{"compound": "Sc2GaF9", "space_group": "P-3m1", "system": "ε_[0001] = -3.6%, uniaxial", "method": "BEEF-vdW", "remark": "doubtful", "effective mass of electrons [m_0]": 4.31}
{"compound": "ordered Ba1.5Sr0.5GeO3", "space_group": "P-3m1", "system": "(10-10) plane strained biaxially by -2%", "method": "hybrid DFT (HSE06)", "remark": "doubtful", "effective mass of electrons [m_0]": 1.16}
{"compound": "Cs2WO3", "space_group": "P-62c", "method": "DFT (r2SCAN)", "effective mass of electrons [m_0]": 1.92}
{"compound": "h-BN", "method": "r2SCAN+rVV10", "effective mass of electrons [m_0]": 0.54}
{"compound": "KSbTe2", "space_group": "R3m", "method": "DFT (r2SCAN)", "effective mass of electrons [m_0]": 0.16}
{"compound": "Fr3NaBrCl3", "space_group": "Amm2", "method": "DFT (PBEsol)", "effective mass of electrons [m_0]": 0.35}
{"compound": "LaYO2Te", "space_group": "I4mm", "system": "-0.8% biaxial strain in the (001) plane", "method": "DFT (PBEsol)", "effective mass of electrons [m_0]": 5.02}
{"compound": "Cs2ZnSi", "space_group": "Cmcm", "system": "(001) plane strained biaxially by -3%", "method": "hybrid DFT (HSE06)", "effective mass of electrons [m_0]": 0.48}
{"compound": "Pb2MgS3", "space_group": "I4/mmm", "method": "DFT (r2SCAN)", "remark": "doubtful", "effective mass of electrons [m_0]": 0.32}
{"compound": "corundum-type In2O3", "space_group": "R-3c", "system": "-1.5% uniaxial strain along [1-100]", "experimental value": "unstrained In2O3 (Ia-3): electron mass = 0.3 m_e (density-of-states)", "method": "EV93", "effective mass of electrons [m_0]": 0.19}
{"compound": "C8H8OS2", "space_group": "P-1", "system": "(001) biaxial strain, ε∥ = +1.5%, ε⊥ = 0", "method": "r2SCAN+D3(BJ)", "effective mass of electrons [m_0]": 4.97}
{"compound": "Cd2HfZrN4", "space_group": "P2/m", "system": "on the lattice of Mg2HfZrN4", "method": "HISS+SOC", "remark": "doubtful", "effective mass of electrons [m_0]": 0.86}
{"compound": "Pb2HgS2Cl2", "space_group": "C2/m", "system": "+3% biaxial strain in the (001) plane, other dimensions held", "method": "DFT (PBEsol)", "remark": "doubtful", "effective mass of electrons [m_0]": 0.50}
{"compound": "Ca4Zr3O10", "space_group": "I4/mmm", "method": "DFT (r2SCAN)", "effective mass of electrons [m_0]": 0.55}
{"compound": "BaAg2C2O6", "space_group": "P-3", "method": "MGGAC", "effective mass of electrons [m_0]": 0.67}
{"compound": "MgHgS2", "space_group": "C2/c", "method": "DFT (LDA)", "effective mass of electrons [m_0]": 0.64}